Calculated properties

crystal & case & method & remark & result \\
\hline
bare Ag(111) & ordered monolayer of the sulfonic acid C8H18O3S (R-SO3H → RSO3* + ½ H2, R = octyl) & BEEF-vdW on rev-vdW-DF2 geometries & not checked against measurements; a small difference, which magnifies errors & reaction energy per additional molecule as coverage goes from 3.47 to 3.97 nm⁻² (negative if favourable) -1.5 eV; reaction energy per additional molecule as coverage goes from 3.97 to 4.63 nm⁻² (negative if favourable) -0.4 eV \\
unmodified molybdenum (110) & ordered monolayer of the phosphonic acid C7H9O3P (R-PO(OH)2 → RPO3H* + ½ H2, R = benzyl) & BEEF-vdW on rev-vdW-DF2 geometries & not checked against measurements; a small difference, which magnifies errors & reaction energy per additional molecule as coverage goes from 3.58 to 4.09 nm⁻² (negative if favourable) -3.5 eV; reaction energy per additional molecule as coverage goes from 4.09 to 4.77 nm⁻² (negative if favourable) -0.3 eV \\
bare NiAl(110) surface & ordered monolayer of the phosphonic acid C8H19O3P (R-PO(OH)2 → RPO3H* + ½ H2, R = octyl) & optB88-vdW on rev-vdW-DF2 geometries & not checked against measurements; a small difference, which magnifies errors & reaction energy per additional molecule as coverage goes from 3.46 to 4.33 nm⁻² (negative if favourable) -3.9 eV \\
bare RuAl(110) surface & ordered monolayer of the alkyne C8H6 (R-C≡CH → RCC* + ½ H2, R = phenyl) & r2SCAN+rVV10 on rev-vdW-DF2 geometries & not checked against measurements; r2SCAN+rVV10's magnetism here may be an artefact; a small difference, which magnifies errors & reaction energy per additional molecule as coverage goes from 3.19 to 3.99 nm⁻² (negative if favourable) -3.0 eV \\
bare SnO$_{2}$(110) in the rutile structure & ordered monolayer of the sulfonic acid C8H18O3S (R-SO3H → RSO3* + H*, R = octyl, H* on a surface anion) & optB88-vdW on rev-vdW-DF2 geometries & not checked against measurements; sensitive to the slab's thickness; a small difference, which magnifies errors; at one density or more, not every molecule is bonded to the surface & reaction energy per additional molecule as coverage goes from 3.11 to 4.66 nm⁻² (negative if favourable) -2.0 eV \\
bare GaN(10-10) surface & ordered monolayer of the thiol C6H6S (R-SH → RS* + H*, R = phenyl, H* on a surface anion) & BEEF-vdW on rev-vdW-DF2 geometries & not checked against measurements; a small difference, which magnifies errors & reaction energy per additional molecule as coverage goes from 2.43 to 3.04 nm⁻² (negative if favourable) -2.5 eV; reaction energy per additional molecule as coverage goes from 3.04 to 4.06 nm⁻² (negative if favourable) -2.4 eV \\
bare TiN(100) surface & ordered monolayer of the thiol C12H23F3S (R-SH → RS* + ½ H2, R = 12,12,12-trifluorododecyl) & rev-vdW-DF2 & not checked against measurements; a small difference, which magnifies errors & reaction energy per additional molecule as coverage goes from 3.20 to 3.74 nm⁻² (negative if favourable) -1.8 eV; reaction energy per additional molecule as coverage goes from 3.74 to 4.48 nm⁻² (negative if favourable) -2.5 eV \\
bare rutile GeO2(110) & ordered monolayer of the phosphonic acid C10H6F17O3P (R-PO(OH)2 → RPO3H* + H*, R = 1H,1H,2H,2H-perfluorodecyl, H* on a surface anion) & BEEF-vdW on rev-vdW-DF2 geometries & not checked against measurements; sensitive to the slab's thickness; a small difference, which magnifies errors; at one density or more, a proton has passed between the heads, so the equation gives their average form & reaction energy per additional molecule as coverage goes from 2.80 to 3.74 nm⁻² (negative if favourable) -1.6 eV \\
bare TiO$_{2}$(110) in the rutile structure & ordered monolayer of the alcohol C18H38O (R-OH → RO* + H*, R = octadecyl, H* on a surface anion) & r2SCAN+rVV10 on rev-vdW-DF2 geometries & not checked against measurements; sensitive to the slab's thickness; a small difference, which magnifies errors; at one density or more, protons moved, so the layer isn't quite the equation's product & reaction energy per additional molecule as coverage goes from 2.61 to 3.49 nm⁻² (negative if favourable) -3.1 eV \\
unmodified tantalum (110) & ordered monolayer of the phosphonic acid C8H19O3P (R-PO(OH)2 → RPO3H* + ½ H2, R = octyl) & r2SCAN+rVV10 on rev-vdW-DF2 geometries & not checked against measurements; a small difference, which magnifies errors & reaction energy per additional molecule as coverage goes from 3.72 to 4.35 nm⁻² (negative if favourable) -3.2 eV; reaction energy per additional molecule as coverage goes from 4.35 to 5.21 nm⁻² (negative if favourable) -3.7 eV \\
unmodified nickel (111) & ordered monolayer of the sulfonic acid C8H18O3S (R-SO3H → RSO3* + ½ H2, R = octyl) & BEEF-vdW on rev-vdW-DF2 geometries & not checked against measurements; a small difference, which magnifies errors & reaction energy per additional molecule as coverage goes from 3.21 to 3.85 nm⁻² (negative if favourable) -0.4 eV; reaction energy per additional molecule as coverage goes from 3.85 to 4.81 nm⁻² (negative if favourable) -1.2 eV \\
clean (001) surface of monoclinic HfO$_{2}$ & ordered monolayer of the carboxylic acid C8H8O2 (R-COOH → RCOO* + H*, R = benzyl, H* on a surface anion) & rev-vdW-DF2 & not checked against measurements; the surface may rebuild to a lower form; a small difference, which magnifies errors; at one density or more, includes a rearrangement of the surface & reaction energy per additional molecule as coverage goes from 2.53 to 3.79 nm⁻² (negative if favourable) -2.3 eV \\
bare Al(111) & ordered monolayer of the phosphonic acid C10H6F17O3P (R-PO(OH)2 → RPO3* + H2, R = 1H,1H,2H,2H-perfluorodecyl) & r2SCAN+rVV10 on rev-vdW-DF2 geometries & not checked against measurements; a thicker slab binds a little more weakly; a small difference, which magnifies errors & reaction energy per additional molecule as coverage goes from 2.42 to 2.90 nm⁻² (negative if favourable) -4.5 eV; reaction energy per additional molecule as coverage goes from 2.90 to 3.63 nm⁻² (negative if favourable) -4.3 eV \\
bare WC(0001), ending in W & ordered monolayer of the amine C18H39N (R-NH2 → RNH2*, R = octadecyl) & optB88-vdW on rev-vdW-DF2 geometries & not checked against measurements; a small difference, which magnifies errors & reaction energy per additional molecule as coverage goes from 3.90 to 4.55 nm⁻² (negative if favourable) -2.9 eV; reaction energy per additional molecule as coverage goes from 4.55 to 5.47 nm⁻² (negative if favourable) -2.7 eV \\
hydroxylated wurtzite ZnO(0001), with 5.6 bridging OH per nm² & ordered monolayer of the aminosilane C22H49NSi (O-H* + R-SiMe2(NMe2) → O-SiMe2R* + HNMe2, R = octadecyl) & rev-vdW-DF2 & not checked against measurements; the polar slab has an unscreened field; a small difference, which magnifies errors & reaction energy per additional molecule as coverage goes from 2.22 to 2.77 nm⁻² (negative if favourable) -2.4 eV \\
unmodified platinum (111) & ordered monolayer of the carboxylic acid C5H10O2 (R-COOH → RCOO* + ½ H2, R = butyl) & r2SCAN+rVV10 on rev-vdW-DF2 geometries & not checked against measurements; a small difference, which magnifies errors & reaction energy per additional molecule as coverage goes from 3.75 to 4.28 nm⁻² (negative if favourable) -1.2 eV; reaction energy per additional molecule as coverage goes from 4.28 to 5.00 nm⁻² (negative if favourable) 0.2 eV \\
bare AlN(10-10) surface & ordered monolayer of the phosphonic acid C18H39O3P (R-PO(OH)2 → RPO3H* + H*, R = octadecyl, H* on a surface anion) & BEEF-vdW on rev-vdW-DF2 geometries & not checked against measurements; a small difference, which magnifies errors; at one density or more, protons moved, so the layer isn't quite the equation's product & reaction energy per additional molecule as coverage goes from 2.59 to 3.24 nm⁻² (negative if favourable) -7.2 eV \\
4H-SiC(0001), with one OH on each top Si atom & ordered monolayer of the aminosilane C15H35NSi (O-H* + R-SiMe2(NMe2) → O-SiMe2R* + HNMe2, R = undecyl) & rev-vdW-DF2 & not checked against measurements; on the hexagonally stacked one of this polytype's two terraces; a small difference, which magnifies errors; at one density or more, the reference surface relaxed to a lower form & reaction energy per additional molecule as coverage goes from 2.44 to 3.05 nm⁻² (negative if favourable) -0.8 eV \\
bare MgO(100) surface & ordered monolayer of the amine C18H39N (R-NH2 → RNH2*, R = octadecyl) & rev-vdW-DF2 & not checked against measurements; a small difference, which magnifies errors & reaction energy per additional molecule as coverage goes from 3.25 to 3.79 nm⁻² (negative if favourable) -2.1 eV; reaction energy per additional molecule as coverage goes from 3.79 to 4.55 nm⁻² (negative if favourable) -2.3 eV \\
bare tetragonal SrTiO3(001), SrO-ended & ordered monolayer of the alcohol C18H38O (R-OH → RO* + H*, R = octadecyl, H* on a surface anion) & BEEF-vdW on rev-vdW-DF2 geometries & not checked against measurements; a small difference, which magnifies errors & reaction energy per additional molecule as coverage goes from 3.30 to 4.95 nm⁻² (negative if favourable) -2.0 eV \\
pristine Ta-terminated θ-TaN (0001) surface & ordered monolayer of the amine C12H27N (R-NH2 → RNH2*, R = dodecyl) & rev-vdW-DF2 & not checked against measurements; the uncoated surface has a lower, rebuilt form; a small difference, which magnifies errors & reaction energy per additional molecule as coverage goes from 3.84 to 4.48 nm⁻² (negative if favourable) -1.8 eV; reaction energy per additional molecule as coverage goes from 4.48 to 5.38 nm⁻² (negative if favourable) -1.3 eV \\
bare RuO$_{2}$(110) surface & ordered monolayer of the thiol C6H6S (R-SH → RS* + H*, R = phenyl, H* on a surface anion) & optB88-vdW on rev-vdW-DF2 geometries & not checked against measurements; r2SCAN+rVV10's magnetism here may be an artefact; a small difference, which magnifies errors; at one density or more, without spin, though the layer may be magnetic & reaction energy per additional molecule as coverage goes from 2.55 to 3.40 nm⁻² (negative if favourable) -1.5 eV; reaction energy per additional molecule as coverage goes from 3.40 to 5.10 nm⁻² (negative if favourable) -1.5 eV \\
unmodified copper (100) & ordered monolayer of the carboxylic acid C7HF5O2 (R-COOH → RCOO* + ½ H2, R = pentafluorophenyl) & rev-vdW-DF2 & not checked against measurements; a small difference, which magnifies errors & reaction energy per additional molecule as coverage goes from 2.63 to 3.16 nm⁻² (negative if favourable) -1.5 eV; reaction energy per additional molecule as coverage goes from 3.16 to 3.94 nm⁻² (negative if favourable) -1.5 eV \\
unmodified iridium (111) & ordered monolayer of the thiol C11H24S (R-SH → RS* + ½ H2, R = undecyl) & optB88-vdW on rev-vdW-DF2 geometries & not checked against measurements; a thicker slab probably binds a little more strongly; a small difference, which magnifies errors & reaction energy per additional molecule as coverage goes from 3.93 to 4.49 nm⁻² (negative if favourable) -2.3 eV; reaction energy per additional molecule as coverage goes from 4.49 to 5.24 nm⁻² (negative if favourable) -1.7 eV \\